Computed values

| Compound | Symmetry | Case | Method | Result |
|---|---|---|---|---|
| CsLaRh4As4 | P4mm | - | r2SCAN+rVV10 | crystallographic density Dx 7.62 g/cm^3; crystal binding energy relative to isolated atoms 4.78 eV per atom; density of states at the Fermi energy 0.383 per eV per atom |
| Li3VS4 | I-42m | - | r2SCAN+rVV10 | formation enthalpy -1.23 eV per atom |
| Zr2CSb2 | R-3m | - | r2SCAN | atomic volume 22.2 Å3/atom |
| Pd8P(100) surface | P4/nmm | - | r2SCAN | work function 4.87 eV |
| 10^19.55 cm⁻³ B-doped silicon grown at a temperature of 650 °C | - | - | VASP (PBEsol) | log10 of the free hole concentration p in cm⁻³ 19.55; acceptor depth 0.0263 eV; log10 of the solubility limit in cm⁻³ 18.98; supersaturation (μ − μ_sat) 0.130 eV |
| Cs2Pd3Hg5 | R-3m | (0001) surface | r2SCAN | work function 1.36 eV |
| GaP:Mg (N_Mg = 3×10¹⁵ cm⁻³, ε = +0.6%) | - | - | VASP (r2SCAN) | EB 44.4 meV; square root of the mean-square radius 2.50 nm; freezeout temperature 93.3 K |
| Cs3As2Cl9 | P-3m1 | - | r2SCAN+rVV10 | atomic volume 29.5 Å3/atom |
| PbNbSe2 | P-6m2 | - | r2SCANh | calculated band gap Eg 0.00 eV |
| AlRh7V8O32 | C2/m | - | r2SCAN | formation enthalpy -1.98 eV per atom |
| Na2PdH6 | Fm-3m | interstitial H | r2SCAN+rVV10, against HSE06's band edges | donor level of interstitial hydrogen below the conduction-band minimum 1.19 eV; acceptor ionization energy 3.25 eV; min(ET − EV, EC − ET) for the deepest defect level 1.19 eV |
| RbAu4Sn5 | P63/mmc | - | r2SCAN | calculated band gap Eg 0.00 eV |
| BaRh4Al2P2(001) surface | I4/mmm | another termination | r2SCAN | surface energy per unit area 0.87 J m-2 |
| Mg4PCl5 | C2/m | - | r2SCAN+rVV10 | crystallographic density Dx 2.41 g/cm^3; energy above the convex hull of competing phases 49 meV/atom; crystal binding energy relative to isolated atoms 3.56 eV per atom |
| Pb2O(SO4) | C2/m | - | r2SCAN | r2SCAN high-frequency relative permittivity 3.81 |
| Ge: germanium with 2 C and 1 N added, and 4 Ge removed, in charge state −1, structure c3e8f7 | - | - | Our DFT code (PBEsol) | energy change from the start 0.19 eV |
| ZrCoP | Pnma | - | r2SCAN | net spin moment 0.00 μB/atom |
| SnS, doped with 10^19 cm⁻³ Na, grown at 600 °C with anion share 1 | - | - | Our DFT code (r2SCAN) | log10 of the free hole concentration p in cm⁻³ 20.25; log10 of the compensating charge density in cm⁻³ 14.3; log10 of the solubility limit in cm⁻³ 20.62; supersaturation (μ − μ_sat) -0.410 eV |
| PbGeO3(0001) surface | R-3 | against: CdTe | r2SCAN+rVV10 | semilocal ionisation potential IP = E_vac − EV 5.03 eV; χ (semilocal DFT) 1.71 eV |
| YNiGa | Pnma | H in an interstitial position (H_i) | r2SCAN | binding energy (BE) of one additional H atom 0.43 eV; volume occupied by a single inserted H atom 2.1 Å3; ΔM_tot of the cell on adding one H atom 0.00 μ_B |
| CsBaBiF6 | Cmcm | element: F, temperature: 800, vacancies: 0 | PET-MAD, by classical dynamics | log10 D*(F) at 800 K (value or upper limit, perfect crystal, universal-potential MD) -5.16 cm²/s; log ionic conductivity log₁₀ σ_F at 800 K, or its upper bound, from universal-potential MD simulations of the ideal crystal -0.38 S/cm; F diffusion activation energy Ea (defect-free crystal, universal MLIP MD) 0.33 eV |
| double perovskite Cs2NaScCl6 | Fm-3m | - | HSE06 | calculated band gap Eg 5.55 eV |
| crystal of GaAs grown at anion share 0.5 and a temperature of 500 °C, with zinc doping of 10^17.6 per cm³ | - | - | HSE (33% exact exchange) with charged-cell correction | acceptor depth 0.0236 eV |
| Li5AlO4 | Pbca | - | r2SCAN | calculated band gap Eg 5.59 eV |